According to r²SCAN+U, manganic fluoride [Pm-3m] has a reflectivity (450 nm) of 38 %, a reflectivity (550 nm) of 78 %, a reflectivity (633 nm) of 61 % and a reflectivity (650 nm) of 57 %.

According to r²SCAN, Sc3MgO [Cmcm] has a reflectivity (450 nm) of 45 %, a reflectivity (550 nm) of 46 %, a reflectivity (633 nm) of 51 % and a reflectivity (650 nm) of 52 %.

At the r²SCAN level, Li4Mg2HgTl [P-4m2] shows a reflectivity (450 nm) of 63 %, a reflectivity (550 nm) of 26 %, a reflectivity (633 nm) of 67 % and a reflectivity (650 nm) of 74 %.

At the r²SCAN level, Y3PdGa3Ge2 [P-62m] shows a reflectivity (450 nm) of 54 %, a reflectivity (550 nm) of 50 %, a reflectivity (633 nm) of 54 % and a reflectivity (650 nm) of 53 %.

According to r²SCAN, Nb3Ge [I-4] has a reflectivity (450 nm) of 53 %, a reflectivity (550 nm) of 55 %, a reflectivity (633 nm) of 57 % and a reflectivity (650 nm) of 58 %.

At the r²SCAN level, FeNi2Cu [Pmmm] shows a reflectivity (450 nm) of 63 %, a reflectivity (550 nm) of 64 %, a reflectivity (633 nm) of 61 % and a reflectivity (650 nm) of 62 %.

According to r²SCAN, HoAuAl [Pnma] has a reflectivity (450 nm) of 46 %, a reflectivity (550 nm) of 53 %, a reflectivity (633 nm) of 58 % and a reflectivity (650 nm) of 58 %.

According to r²SCAN, Mg4Ag3Zn [R-3m] has a reflectivity (450 nm) of 85 %, a reflectivity (550 nm) of 85 %, a reflectivity (633 nm) of 82 % and a reflectivity (650 nm) of 81 %.

According to r²SCAN, HfZr2InN [P4/mmm] has a reflectivity (450 nm) of 58 %, a reflectivity (550 nm) of 52 %, a reflectivity (633 nm) of 44 % and a reflectivity (650 nm) of 43 %.

According to r²SCAN, AgSnSe2 [P4/mmm] has a reflectivity (450 nm) of 52 %, a reflectivity (550 nm) of 38 %, a reflectivity (633 nm) of 33 % and a reflectivity (650 nm) of 30 %.

According to r²SCAN, La3Rh7Sn2 [R-3m] has a reflectivity (450 nm) of 52 %, a reflectivity (550 nm) of 59 %, a reflectivity (633 nm) of 61 % and a reflectivity (650 nm) of 62 %.

According to r²SCAN, BaIr4Sn6 [I-42m] has a reflectivity (450 nm) of 50 %, a reflectivity (550 nm) of 50 %, a reflectivity (633 nm) of 47 % and a reflectivity (650 nm) of 46 %.